Simulation summary

With r²SCAN+rVV10, we obtain for a Cl atom (bonded to Mo) of intact adsorbed MoCl5 on bare Si(100) in the p(2×2) buckled-dimer reconstruction (coverage 0.85 per nm²) (remark: may be in another magnetic state; at best metastable, as a reacted form is lower) a d(Cl–Mo) of 2.28 Å and a height above the topmost non-hydrogen atom of the adsorbate-free surface of 3.8 Å.